Computed values

Q: What does HSE06 give for a complex of a C self-interstitial and a C self-interstitial (C_i–C_i) in 4H-CSi (4H polytype, charge +1, spin 1/2, about Cs symmetry, nucleus: Si with 4 C at 1.81 to 1.86 Å, 2.68 Å from the atom with the most spin) (remark: the isotropic part lacks core polarization)?
A: The principal ²⁹Si hyperfine value (smallest in size) is -18.9 MHz, the principal ²⁹Si hyperfine value (middle in size) is -19.5 MHz and the principal ²⁹Si hyperfine value (largest in size) is -75.9 MHz.

Task: estimate the HSE06 result for Zn on Si's site in Si2N2O [Cmc21] (charge +1, spin 3/2, about C1 symmetry, nucleus: Si with 1 O at 1.61 Å and 3 N at 1.70 to 1.74 Å, 1.74 Å from the atom with the most spin, mean of 3 alike) (remark: not fully relaxed; the isotropic part lacks core polarization).
Answer: principal ²⁹Si hyperfine value (smallest in size) 9.72 MHz, principal ²⁹Si hyperfine value (middle in size) 9.97 MHz and principal ²⁹Si hyperfine value (largest in size) 10.3 MHz

Task: estimate the HSE06 result for interstitial F next to interstitial O in diamond cubic Si [Fd-3m] (charge 0, spin 1/2, about Cs symmetry, nucleus: Si with 4 Si at 2.31 to 2.37 Å and 1 F at 2.49 Å, 2.33 Å from the atom with the most spin) (remark: this charge is never the stable one; the isotropic part lacks core polarization).
Answer: principal ²⁹Si hyperfine value (smallest in size) -49.5 MHz, principal ²⁹Si hyperfine value (middle in size) -49.9 MHz and principal ²⁹Si hyperfine value (largest in size) -55.9 MHz

Q: What does HSE06 give for a complex of a missing O atom and a Sn substitutional on Si (v_O–Sn_Si) in alpha-quartz O2Si [No. 154] (charge +1, spin 1/2, about C1 symmetry, nucleus: Si with 4 O at 1.58 to 1.81 Å, part of the defect, 4.13 Å from the atom with the most spin) (remark: this charge is never the stable one; the isotropic part lacks core polarization)?
A: The principal ²⁹Si hyperfine value (smallest in size) is -0.16 MHz, the principal ²⁹Si hyperfine value (middle in size) is 0.77 MHz and the principal ²⁹Si hyperfine value (largest in size) is 0.78 MHz.

Q: What does HSE06 give for a complex of a missing Al atom and a Si substitutional on Al (v_Al–Si_Al) in alpha-Al2O3 (charge 0, spin 1, about C1 symmetry, nucleus: Si with 6 O at 1.75 to 1.88 Å, part of the defect, 3.8 Å from the atom with the most spin) (remark: the isotropic part lacks core polarization)?
A: The principal ²⁹Si hyperfine value (smallest in size) is 0.01 MHz, the principal ²⁹Si hyperfine value (middle in size) is 0.49 MHz and the principal ²⁹Si hyperfine value (largest in size) is 0.61 MHz.

Q: What does HSE06 give for a C substitutional on Si (C_Si) in beta-N4Si3 (charge -1, spin 1/2, about C1 symmetry, nucleus: Si with 4 N at 1.72 to 1.77 Å, 3.0 Å from the atom with the most spin) (remark: this charge is never the stable one; the isotropic part lacks core polarization)?
A: The principal ²⁹Si hyperfine value (smallest in size) is -71.3 MHz, the principal ²⁹Si hyperfine value (middle in size) is -71.4 MHz and the principal ²⁹Si hyperfine value (largest in size) is -83.8 MHz.

Q: What does HSE06 give for a missing Zr atom (v_Zr) in zircon (O4SiZr) (charge -3, spin 1/2, about Cs symmetry, nucleus: Si with 4 O at 1.58 to 1.66 Å, 3.24 Å from the atom with the most spin) (remark: this charge is never the stable one; the state is in doubt; the isotropic part lacks core polarization)?
A: The principal ²⁹Si hyperfine value (smallest in size) is -0.06 MHz, the principal ²⁹Si hyperfine value (middle in size) is 0.96 MHz and the principal ²⁹Si hyperfine value (largest in size) is 1.05 MHz.

Q: What does HSE06 give for a complex of a missing Si atom and a missing O atom (v_Si–v_O) in hafnon (HfO4Si) (charge -1, spin 1/2, about C1 symmetry, nucleus: Si with 4 O at 1.62 to 1.63 Å, 3.74 Å from the atom with the most spin) (remark: this charge is never the stable one; the isotropic part lacks core polarization)?
A: The principal ²⁹Si hyperfine value (smallest in size) is -22.5 MHz, the principal ²⁹Si hyperfine value (middle in size) is -22.7 MHz and the principal ²⁹Si hyperfine value (largest in size) is -31.0 MHz.

Task: estimate the HSE06 result for a complex of a missing Si atom and a B substitutional on Ge (v_Si–B_Ge) in zinc-blende GeSi [No. 216] (an ordered alloy, charge 0, spin 1/2, about Cs symmetry, nucleus: Si with 4 Ge at 2.40 to 2.41 Å, 2.4 Å from the atom with the most spin, mean of 2 alike) (remark: the isotropic part lacks core polarization).
Answer: principal ²⁹Si hyperfine value (smallest in size) -2.65 MHz, principal ²⁹Si hyperfine value (middle in size) -4.89 MHz and principal ²⁹Si hyperfine value (largest in size) -16.5 MHz